First-principles data

Formula  Symmetry  Theory  Remark  Result
GaSb3N4  P-43m  r²SCAN  -  cell volume per atom 16.6 Å3/atom
SiGe  P3m1  PBEsol  -  Hill-averaged shear modulus G_H 55.51 GPa; modulus of elasticity (Hill average) 135.7 GPa; C11 163.4 GPa; C12 45.58 GPa; C13 36.17 GPa
NbSbI  P3m1  MS2  -  density of states N(E) averaged over approximately E_F ± 0.2 eV 0.833 states/eV per atom; mean Fermi velocity ⟨v_F⟩ 3.544 10⁵ m/s
Ta2AsP  Imm2  PET-OMat-S (machine-learned potential)  -  lowest zone-centre optic mode frequency (negative when imaginary) 127.7 1/cm
SnPb3Te4  Pm-3m  HSE06  -  theoretical direct band gap 0.214 eV
ThAu  Cmcm  PBEsol  -  speed of sound (shear waves, polycrystal) 1.339 km/s; Debye temperature from elastic constants 153.9 K
Ni2InSn  Fm-3m  PBEsol  without LO-TO splitting  maximum zone-center phonon frequency (no LO-TO splitting) 159 1/cm
InGa5SbAs5  P3m1  PBEsol  -  formation energy -0.24 eV per atom
CoNi3  Cmmm  PBEsol  -  cell volume per atom 10.4 Å3/atom
AuInSn2  P-3m1  r2SCAN+rVV10  -  density of states N(E) averaged over approximately E_F ± 0.2 eV 0.344 states/eV per atom; mean Fermi velocity ⟨v_F⟩ 9.792 10⁵ m/s
Li2PdH4  I4/mmm  r²SCAN  -  C33 68.90 GPa; C44 3.36 GPa; VRH Poisson's ratio 0.328
ordered In0.5Ga0.25Al0.25Sb  P-4m2  mBJ  -  theoretical band gap E_g 0.79 eV